Simulation summary

compound; symmetry; case; theory; remark; result
the gas-phase ion-pair formation e⁻ + HfCpBr2 → HfCpBr⁺ + Br⁻ + e⁻; -; -; ωB97M-V//ωB97X-D3(BJ); not checked against measurements; thermochemical threshold energy at 0 K 7.74 eV
S at the Σ9 (221)[1-10] symmetric tilt grain boundary in fcc Cu; -; substituting for Cu, 1.3 solute atoms per nm²; r²SCAN + Landauer transport; this method missed its lab check on pure metals' clean boundaries; "specific resistance added to the clean boundary's 0.147 fΩ m²; specific resistance 0.396 fΩ m²; mean electron reflection probability 31.1 %; Landauer conductance per area 0.7853 ×10¹⁵ S/m²"
Si(100)-(2×1):F with one F on each dimer atom; -; etch step (*Si)2(*SiF)Si• + PF5(g) → (*Si)2(*SiF)SiF + PF4(g) (the dangling bond taking F from PF5), surface area of 1.18 nm² per cell; HSE06-D3(BJ)//r²SCAN+rVV10; "this method missed its lab check on barriers; includes a rearrangement after desorption; its electronic state is in doubt; semilocal DFT tends to lower or remove radicals' barriers; the path was followed in a higher electronic state"; overall barrier (largest rise from any state to a later one, desorption included) 0.78 eV
β-Si3N4; -; As-on-N substitution, charge -1, spin 1/2, on the N site with 3 Si at a mean 1.74 Å, about C1 symmetry, nucleus: Si with 3 N at 1.75 to 1.77 Å, 1 As at 2.25 Å and 1 Si at 2.44 Å, with the most spin; r²SCAN on HSE06 geometries; this charge is never the stable one; net spin on the atom (in its Voronoi cell) 0.329 electrons
gas-phase dissociative ionization e⁻ + AlMe(NEtMe) → AlMe⁺ + NEtMe + 2 e⁻; -; -; PBE0-D3(BJ)//ωB97X-D3(BJ); not checked against measurements; thermochemical threshold energy at 0 K 10.02 eV
the reaction 13/3 Al(C2H5)3(g) + TiBr4(g) → Al3Ti(s) + 4/3 AlBr3(g) + 13 C2H4(g) + 13/2 H2(g); -; -; r²SCAN+rVV10//rev-vdW-DF2; this method missed its lab check, putting depositions too far uphill; "electronic reaction energy 12.10 eV; reaction free energy with each gas at 1 bar (200 °C) 0.88 eV; reaction free energy with each gas at 1 bar (300 °C) -1.08 eV; reaction free energy with each gas at 1 bar (400 °C) -3.02 eV"
polar orthorhombic (Pca21) HfO2 with In on 12.5% of the cation sites and Nb on 12.5% of the cation sites; -; stress-free, one quasi-random Hf24In4Nb4O64 cell, uniform polarization reversal with oxygen crossing the cation planes, through Pbcm; r²SCAN+rVV10; not checked against measurements; "switching barrier 146.9 meV per formula unit; energy of the reversed state relative to the start, with the dopants left in place 2.7 meV per formula unit; spontaneous polarization (half the charge switched along c) 68.1 μC/cm²"
amorphous indium gallium zinc oxide with an atomic ratio of In:Ga:Zn = 2:1:2; -; "Ga atom (bonded to 5 O; 3.52 Å from the defect) at an O vacancy holding one H (charge -1; as H on metal; the missing O was bonded to 1 In, 1 Ga and 1 Zn; nearest metals Ga at 1.9 Å, Zn at 1.9 Å, In at 2.2 Å, In at 3.5 Å and Ga at 3.5 Å)"; HSE06 on r²SCAN geometries; "such values missed their lab check; a learned potential made the glass; it may ionize in a larger cell; metals trap two of the electrons, and in HSE06 such forms are almost never as stable as charge +1"; quadrupole coupling C_Q of ⁷¹Ga 11.8 MHz
polar orthorhombic (Pca21) HfO2 with Mg on 3.12% of the cation sites and compensating vacancies on 1.56% of the O sites; -; (001) film at -1% biaxial strain, one quasi-random Hf31MgO63 cell, uniform polarization reversal with the polar and spacer layers swapping roles; r²SCAN+rVV10; -; "mean travel of the anions relative to the cations 0.564 Å; effective charge of an anion over its travel -1.99 e"
wurtzite CdS; P63mc; Si in an interstitial position; hybrid DFT (HSE06); -; "distance from the Si atom to its nearest neighbour, S (charge +2) 2.36 Å; distance from the Si atom to its nearest neighbour, S (charge 0) 2.23 Å"
cubic C; Fd-3m; substitutional Os, ground-state configuration in each charge state; hybrid DFT (HSE06); a charge isn't stable at this strain; change in formation energy at +2% biaxial strain in the (001) plane in the most favourable orientation (charge -1, Fermi level at the valence band top) -1729 meV
non-crystalline InGaZnO4 formed by cooling at 270 kelvin per picosecond; -; "O atom (bonded to 1 In, 1 Ga and 2 Zn; 3.14 Å from the defect) at an O vacancy holding two H (charge +2; as one H on metal and a hydroxyl; the missing O was bonded to 1 In, 1 Ga and 2 Zn; nearest metals Ga at 1.8 Å, Zn at 2.1 Å, In at 2.3 Å, Zn at 2.5 Å and Zn at 3.3 Å)"; LAK on r²SCAN geometries; "such values missed their lab check; a learned potential made the glass"; quadrupole coupling C_Q of ¹⁷O -1.86 MHz
4H-SiC; -; Re-on-Si substitution, at the h site of Si, total magnetic moment 1 μ_B for q = 0 and 0 μ_B for q = -1; DFT (r2SCAN); such values missed their lab check; emission width at 0 K (hole capture at charge -1) 0.30 eV
isolated neutral In–Hf atom pair; -; lowest electronic state found, relative to the separated-atom limit; scalar-relativistic ωB97M-V; "not checked against measurements; lacks spin-orbit coupling, which matters here"; "interaction energy (1.8 Å apart) 10.36 eV; interaction energy (2 Å apart) 4.152 eV; interaction energy (2.2 Å apart) 1.184 eV; interaction energy (2.4 Å apart) -0.319 eV; interaction energy (2.6 Å apart) -0.993 eV"
gas-phase reaction GaHMe2 → GaMe2 + H; -; -; a collision-limit estimate on ωB97M-V//PBE0-D3(BJ); not checked against measurements; "log10 of an upper bound on the high-pressure rate constant in s⁻¹ (200 °C) -20.6; log10 of an upper bound on the high-pressure rate constant in s⁻¹ (300 °C) -14.1; log10 of an upper bound on the high-pressure rate constant in s⁻¹ (400 °C) -9.5"
amorphous indium gallium zinc oxide with an atomic ratio of In:Ga:Zn = 4:1:1; -; "Ga atom (bonded to 4 O; 3.74 Å from the defect) at interstitial H (charge +1; as a hydroxyl; nearest metals Zn at 2.3 Å, In at 2.6 Å, Ga at 2.7 Å, In at 2.7 Å and In at 2.9 Å)"; LAK on r²SCAN geometries; "such values missed their lab check; a learned potential made the glass; includes a lasting rearrangement of the glass"; quadrupole coupling C_Q of ⁷¹Ga -12.7 MHz
OH-terminated α-cristobalite SiO2(101) bearing 4.9 single Si–OH groups per square nanometer; -; "C atom (in a molecule with no bond to the surface; bonded to 3 H and C) of intact adsorbed HexSH, areal coverage of 0.61 per square nanometer"; PBEsol ΔSCF on r²SCAN+rVV10 geometries; its lab check passed, but had no case like this; core-level C 1s binding energy (from the vacuum level of the adsorbate-free surface, calibrated to one measured line) 289.58 eV
amorphous WO3 with 4.1 OH/nm² (model of the native oxide on W); -; reaction pyridine → C5H5N(H)* (in which the surface's O-H bond parts, with what it took from the surface in brackets), surface cell area 1.46 nm², p = 10 Pa; transition-state theory on rev-vdW-DF2//r²SCAN+rVV10; "this method missed its lab check on sticking probabilities; no saddle was found; one patch of a glass that a learned potential made; the product can fall back, so it assumes a further step that takes 1 s"; "log10 of the net rate per site in s⁻¹, ignoring competing reactions (150 °C) 1.5; log10 of the net rate per site in s⁻¹, ignoring competing reactions (250 °C) -1.2; log10 of the net rate per site in s⁻¹, ignoring competing reactions (350 °C) -3.0; log10 of the net rate per site in s⁻¹, ignoring competing reactions (450 °C) -4.3"
aqueous half-reaction [Fe(C5H7O2)(H2O)4]²⁺ + e⁻ ⇌ [Fe(C5H7O2)(H2O)4]⁺; -; ligand, in any protonation state: acetylacetonate; r²SCAN-D4/SMD//B3LYP-D4 with 12 explicit outer waters; the method's mean absolute error on like measurements is 0.30 V; standard reduction potential vs SHE 0.16 V
OH-terminated m-HfO2(-111) (terminal OH: 2.3 nm⁻², bridging OH: 2.3 nm⁻²); -; "Hf atom (in C9H17HfN2O3; bonded to 2 N and 5 C, and to 2 O of the surface) of the adsorbed product of the step O-Hf(C5H5)(NMe2)2* + O3 → O-Hf(C5H5)(NMe2)(NMeCH2-OOOH)* (earlier: HfCp(NMe2)3 binds at O-H and loses NMe2 as HNMe2), areal coverage of 0.76 per square nanometer"; HSE06 ΔSCF on r²SCAN+rVV10 geometries; "not checked against measurements; the product may have lower forms; less sure for a transition metal in a compound"; core-level Hf 4f7/2 binding-energy shift (relative to Hf bonded to 3 N and 5 C in gaseous HfCp(NMe2)3) 0.78 eV
Si-doped o-ZrO2 (Pca2₁) at 12.5% of the cation sites, with the dopants layered in successive adjacent cation planes perpendicular to a; -; at zero stress, Zr28Si4O64 supercell without domain walls, tensor axes: 1 long axis, 3 along P (P = 0 in fluorite); DFT (LDA); not checked against measurements; "piezoelectric constant e31 0.61 C/m²; piezoelectric constant e32 -1.74 C/m²; piezoelectric constant e15 0.14 C/m²; piezoelectric constant e24 1.15 C/m²"
Σ7 (321)[-111] symmetric tilt grain boundary in bcc Mo; -; -; RPBE; not checked against measurements; work of separation 3.90 J/m²
α-GaN; -; complex formed by H in an interstitial position and a Ga vacancy, charge +1, spin 3/2, about Cs symmetry, nucleus: Ga with 4 N at 1.93 to 1.94 Å, 1.94 Å from the atom with the most spin, mean of 2 alike, the lower in isotropic coupling's size of 2 such; hybrid DFT (HSE06); "a state with opposed spins is lower; the ground state is unsure"; "quadrupole coupling eQVzz/h of ⁶⁹Ga 11.4 MHz; field-gradient asymmetry η 0.36; net spin on the atom (in its Voronoi cell) -0.005 electrons; net s spin on the atom (in its PAW sphere) -0.006 electrons; net p spin on the atom (in its PAW sphere) -0.011 electrons; net d spin on the atom (in its PAW sphere) 0.010 electrons"
an isolated pair of neutral Mn and Ru atoms; -; lowest electronic state found, relative to the separate atoms; scalar-relativistic PBE0; not checked against measurements; "interaction energy (0.25 Å apart) 11160.6 eV; interaction energy (0.3 Å apart) 7232.6 eV; interaction energy (0.35 Å apart) 4841.3 eV; interaction energy (0.4 Å apart) 3374.9 eV; interaction energy (0.45 Å apart) 2413.2 eV; interaction energy (0.5 Å apart) 1768.4 eV"